Calculated properties

Formula & System & Functional & Remark & Ta–H bond length [Å] & Shortest Ta–N bond [Å] & Length of the longest tantalum–nitrogen bond [Å] \\
\hline
structurally distorted (100)-oriented cubic TaN with a bare surface & surface Ta atom (bonded to H and 5 N; 0.5 Å below the adsorbate-free surface's top heavy atom) beside adsorbed atomic H, 0.65 nm⁻² coverage & r²SCAN+rVV10 & the thin slab distorts; the surface is metastable, as it has a lower form & 1.79 & 2.18 & 2.36 \\